Crystal, Symmetry, Case, Theory, Total magnetization per 16-atom cell under 12.5% tensile strain [Bohr magnetons], Total magnetization per 16-atom cell under 15% tensile strain [Bohr magnetons], Total magnetization per 16-atom cell under 17.5% tensile strain [Bohr magnetons], Total magnetization per 16-atom cell under 20% tensile strain [Bohr magnetons]
TiN, Fm-3m, "ordered alloy formed by replacing 1 out of every 8 Ti atoms with Mn, neutral Ti7MnN8 cell of symmetry Fm-3m, in tension along [100], other stresses relaxed", DFT (r2SCAN), 3.5, 3.3, 3.11, 2.99